DFT results

- thallium molybdenum fluoride (TlMoF$_{6}$) [#12]: r2SCAN+U magnetic moment at the Mo site 0.53 Bohr magnetons
- Ta$_{4}$W$_{3}$Rh intermetallic [#47]: r²SCAN volume per atom 16.6 A^3/atom
- ScPt3Zn2 [P-3m1]: r²SCAN interband contribution to ε$_{2}$ at 0.5 eV 84, interband contribution to ε$_{2}$ at 0.75 eV 32, interband contribution to ε$_{2}$ at 1 eV 20, interband contribution to ε$_{2}$ at 1.25 eV 22, interband contribution to ε$_{2}$ at 1.5 eV 18, interband contribution to ε$_{2}$ at 2 eV 11
- hafnium vanadium oxide (HfV$_{2}$O$_{6}$) [#12]: r2SCAN+U C$_{44}$ 84.3 GPa, C$_{55}$ 50.5 GPa, C$_{66}$ 36.1 GPa, C$_{15}$ -54.7 GPa, C$_{25}$ 6.8 GPa, C$_{35}$ -51.6 GPa
- hafnium tantalum nickel phosphide (HfTaNiP) [#11]: r²SCAN G-modulus 113 GPa, elastic modulus 287 GPa, Poisson coefficient 0.27, D$_{calc}$ 12.3 g/cm³, K 208 GPa, universal anisotropy factor A$_{U}$ 0.30
- ThFe$_{5}$ intermetallic [#191]: r²SCAN L* 81, a* -2, CIELAB b* (+ yellow, − blue) 4, chroma C* 4
- Ba$_{2}$InBi$_{4}$ intermetallic [#139]: r2SCAN+rVV10 DOS at E$_{F}$ 0.41 per eV per atom
- hafnium indium phosphide (Hf$_{5}$In$_{3}$P) [#193]: r²SCAN DOS at E$_{F}$ 0.51 per eV per atom
- BaPt$_{2}$Sn intermetallic [#62]: r²SCAN interband contribution to ε$_{2}$ at 3 eV 9.7, interband contribution to ε$_{2}$ at 5 eV 5.4
- V2FePd [P4/mmm]: r²SCAN ΔE$_{f}$ -0.06 eV/atom
- La$_{2}$CF [#160]: r²SCAN L* 61, a* 6, CIELAB b* (+ yellow, − blue) -10, chroma C* 12
- Na$_{2}$Nb$_{2}$P$_{6}$O$_{21}$ [#176]: r2SCAN shifted to the HSE06 gap refractive index in the long-wavelength limit 1.68, electronic contribution to the dielectric constant 2.83, index of refraction at 589 nm 1.72, birefringence Δn at long wavelengths 0.058, double refraction for 589 nm light 0.068, Abbe no. 25
- Zr$_{2}$BBi [#194]: r²SCAN volume per atom 19.9 A^3/atom
- yttrium iridium telluride (Y$_{3}$IrTe$_{2}$) [#71]: r2SCAN+rVV10 d ln μ/d ln V of the magnetic moment μ 3.32, K 70.2 GPa
- C$_{5}$H$_{6}$OS$_{2}$ [#33]: r2SCAN+rVV10 shifted to the HSE06 gap direct absorption onset at α = 1 μm⁻¹ 4.03 eV, calculated absorption edge offset above E$_{g}$ 0.06 eV, direct absorption onset at α = 10 μm⁻¹ 4.07 eV, α$_{dir}$(589 nm) 0.00 per μm, ideal solar conversion efficiency of a 0.5 micron thick PV cell without phonon-assisted absorption 0.0 %
- thallium barium scandium fluoride (TlBaScF$_{6}$) [#149]: r²SCAN electron effective mass in the ab plane 2.3 m0, conduction-band effective mass along c 0.55 m0
- CuGa$_{2}$ intermetallic [#225]: r²SCAN L* 84, a* -7, CIELAB b* (+ yellow, − blue) -13, chroma C* 15
- La$_{5}$MgIn$_{4}$ intermetallic [#123]: r²SCAN resistivity × MFP, worst axis 47.2 ×10⁻¹⁶ Ω m², spin polarisation of the current 4 %
- actinium gallium selenide (AcGaSe$_{3}$) [#12]: r2SCAN+rVV10 calculated smallest direct gap 1.90 eV, calculated energy gap including spin-orbit interaction 1.72 eV
- zirconium germanide (Zr$_{3}$Ge) [#86]: r²SCAN C$_{11}$ 194 GPa, C$_{12}$ 83.4 GPa, C$_{13}$ 69.7 GPa, C$_{33}$ 207 GPa, C$_{44}$ 49.9 GPa, C$_{66}$ 63.2 GPa
- silver sulfate (Ag$_{2}$SO$_{4}$) [#121]: r2SCAN + spin-orbit coupling SOC-induced valence-band spin splitting 0.00 meV, magnitude of the conduction-band spin splitting 0.00 meV
- MgRh2Ga2 [P4/mbm]: r²SCAN DOS at E$_{F}$ 0.26 per eV per atom
- Br6GdK3 [C2, no. 5]: HSE calculated smallest direct gap 5.61 eV
- AgPbPuSe3 [P21/m]: r2SCAN+rVV10 main component V$_{zz}$ of the EFG tensor at Ag 2.94 ×10²¹ V/m², η$_{Q}$(Ag) 0.56, main component V$_{zz}$ of the EFG tensor at Pb -4.94 ×10²¹ V/m², η$_{Q}$(Pb) 0.67